Computed values

r2SCAN ΔSCF on r2SCAN+rVV10 geometries gives a surface Al atom (bonded to F and 3 O; 1.6 Å below the adsorbate-free surface's top heavy atom) beside intact adsorbed HBr on amorphous Al2O3 with 7.2 F per nm² (coverage 0.90 per nm²) (remark: its lab check passed, but had no case like this; one small patch, and a learned potential made the glass; the surface is metastable, as it has a lower form; its calibration, in a metal, may not carry over; a bond of the surface opens) a core-level Al 2p3/2 binding energy (from the vacuum level of the adsorbate-free surface, calibrated to one measured line) of 81.02 eV.